Within PBEsol, LiSbS2 (Pmmm) (at 8 GPa) is found to have a d_max from Li to its first coordination shell of 2.274 Å and a relative volume variation of -12.99 %.

NaLiVO2 (Cm) (+0.75% uniaxial strain along [010]) was studied in PBE, where its d_max from Li to its first coordination shell equals 1.988 Å and its strain averaged over the two transverse directions equals -0.118 %.

Within PBEsol, LiSr2Ge3 (Pnnm) (-2% uniaxial strain along [010]) is found to have a d_max from Li to its first coordination shell of 2.890 Å and a strain averaged over the two transverse directions of 0.368 %.

Within LDA, Li2SiO3 (Cmc2_1) (-2.4% biaxial strain in the (100) plane) is found to have a d_max from Li to its first coordination shell of 2.055 Å and an ε⊥ (normal to the (100) plane) of 1.809 %.

LiNbO3 (P21/c) (-1.5% uniaxial strain along [010]) was studied in PBEsol, where its d_max from Li to its first coordination shell equals 2.279 Å and its strain averaged over the two transverse directions equals 0.598 %.

LiAg3Cl4 (C2/m) (+1.5% biaxial strain in the (001) plane) was studied in PBE, where its d_max from Li to its first coordination shell equals 2.694 Å and its ε⊥ (normal to the (001) plane) equals -1.855 %.

LiC (Immm) (-2.25% biaxial strain in the (100) plane) was studied in PBE, where its d_max from Li to its first coordination shell equals 2.526 Å and its ε⊥ (normal to the (100) plane) equals 0.757 %.